Task: estimate the HSE06 hybrid DFT result for NiZrSe2 in P3m1.
Answer: calculated minimum vertical gap between the valence and conduction bands 0.93 eV

Task: estimate the HSE06 hybrid DFT result for HgPtS2 in P21/c.
Answer: calculated minimum vertical gap between the valence and conduction bands 2.32 eV, mass density 8.95 g/cm^3 and formation energy with respect to competing phases 28 meV per atom

Task: estimate the HSE06 hybrid DFT result for HgF in I4/mmm.
Answer: calculated minimum vertical gap between the valence and conduction bands 3.67 eV

Q: What does HSE06 hybrid DFT give for KBaSCl in R3m?
A: The calculated minimum vertical gap between the valence and conduction bands is 3.33 eV.

Q: What does HSE06 hybrid DFT give for K2ZnSnSe4 in I-4?
A: The calculated minimum vertical gap between the valence and conduction bands is 2.34 eV.

Q: What does HSE06 hybrid DFT give for K2AgNbS4 in Fddd?
A: The calculated minimum vertical gap between the valence and conduction bands is 3.06 eV.

Task: estimate the r2SCAN+rVV10 result for K2PdAs2 in Cmcm.
Answer: calculated minimum vertical gap between the valence and conduction bands 0.90 eV

Task: estimate the HSE06 hybrid DFT result for KSr2NF2 in P-3m1.
Answer: calculated minimum vertical gap between the valence and conduction bands 2.54 eV

Task: estimate the HSE06+D3 result for KNa3H4 in Pm-3m.
Answer: calculated minimum vertical gap between the valence and conduction bands 4.60 eV, mass density 1.54 g/cm^3 and formation energy with respect to competing phases 60 meV per atom

Task: estimate the HSE06 hybrid DFT result for La4BiO4(SO4)(OH)S2 in P21/c.
Answer: calculated minimum vertical gap between the valence and conduction bands 1.39 eV

Q: What does HSE06 hybrid DFT give for Rb3TlF6 in Fm-3m?
A: The calculated minimum vertical gap between the valence and conduction bands is 6.01 eV.

Q: What does HSE06+D3 give for HgI in R3m?
A: The calculated minimum vertical gap between the valence and conduction bands is 1.70 eV, the mass density is 7.65 g/cm^3 and the formation energy with respect to competing phases is 40 meV per atom.
Experimentally, HgI (I4/mmm) has a density of 7.75 g/cm³ (specific gravity).